Simulation summary

With MS-PBEl, we obtain for Zr<sub>2</sub>CuN in R-3m a density of electronic states g(E) within roughly 0.2 eV on either side of the Fermi level of 0.375 states/eV per atom and a ⟨v<sub>F</sub>⟩ of 4.100 10⁵ m/s. With PBEsol+SOC, we obtain for Cr2InB in P63/mmc a density of electronic states g(E) within roughly 0.2 eV on either side of the Fermi level of 0.920 states/eV per atom, a maximum local spin moment of 0.449 μB and a magnitude of the largest atomic orbital magnetic moment of 0.008 μB. With vdW-DF-cx, we obtain for hcp K a density of electronic states g(E) within roughly 0.2 eV on either side of the Fermi level of 0.659 states/eV per atom and a ⟨v<sub>F</sub>⟩ of 8.414 10⁵ m/s. With DFT-LDA, we obtain for Na2PtP2 in Cmcm a density of electronic states g(E) within roughly 0.2 eV on either side of the Fermi level of 0.170 states/eV per atom. Calculations on Ni<sub>2</sub>NbTa in P4/mmm (fixed TaNbRu<sub>2</sub> cell) with DFT (PBEsol) yield a density of electronic states g(E) within roughly 0.2 eV on either side of the Fermi level of 1.489 states/eV per atom and a ⟨v<sub>F</sub>⟩ of 2.629 10⁵ m/s. With rev-vdW-DF2, we obtain for Al<sub>3</sub>N<sub>2</sub>As in P3m1 a density of electronic states g(E) within roughly 0.2 eV on either side of the Fermi level of 0.171 states/eV per atom. With rev-vdW-DF2, we obtain for ScY3Ag2 in P4/mmm (on the lattice of LaY3Ag2) a density of electronic states g(E) within roughly 0.2 eV on either side of the Fermi level of 1.296 states/eV per atom. Calculations on TaVGe<sub>4</sub> in C2/m (under an applied pressure of 10 GPa) with r2SCAN+SOC yield a density of electronic states g(E) within roughly 0.2 eV on either side of the Fermi level of 0.307 states/eV per atom. With OFR2, we obtain for In<sub>3</sub>CdBa in I-4m2 a density of electronic states g(E) within roughly 0.2 eV on either side of the Fermi level of 0.316 states/eV per atom. Calculations on ZnIrCa<sub>2</sub>C in P4/mmm with vdW-DF-cx yield a density of electronic states g(E) within roughly 0.2 eV on either side of the Fermi level of 0.428 states/eV per atom. Calculations on Ti<sub>3</sub>WC<sub>4</sub> in Pmm2 with HSE06 hybrid DFT yield a density of electronic states g(E) within roughly 0.2 eV on either side of the Fermi level of 0.529 states/eV per atom. Calculations on Cd<sub>5</sub>MgSr in I-4m2 with r2SCAN+D4 yield a density of electronic states g(E) within roughly 0.2 eV on either side of the Fermi level of 0.292 states/eV per atom. With r2SCAN meta-GGA, we obtain for V5Pb in Cmmm a density of electronic states g(E) within roughly 0.2 eV on either side of the Fermi level of 0.862 states/eV per atom. With r2SCAN meta-GGA, we obtain for Al<sub>4</sub>NbZr in F-43m (biaxially strained by +1% in the (001) plane) a density of electronic states g(E) within roughly 0.2 eV on either side of the Fermi level of 0.369 states/eV per atom, a strain energy per atom of 3.192 meV/atom and a ⟨σ<sub>∥</sub>⟩ (tension positive) of 3.003 GPa. Calculations on V<sub>2</sub>ZrHfSi<sub>2</sub> in I4mm with SCAN yield a density of electronic states g(E) within roughly 0.2 eV on either side of the Fermi level of 0.504 states/eV per atom. With DFT (PBEsol), we obtain for SnCd3SSe3 in R3m (at 0.5 GPa) a density of electronic states g(E) within roughly 0.2 eV on either side of the Fermi level of 0.132 states/eV per atom.